CHf$_{2}$N (space group P4/mmm, No. 123) by revPBE (remark: doubtful: it includes the strain energy of another functional's geometry) -> energy relative to the composition-weighted average of HfN and HfC in their Fm$\bar{3}$m forms -67.98 meV/atom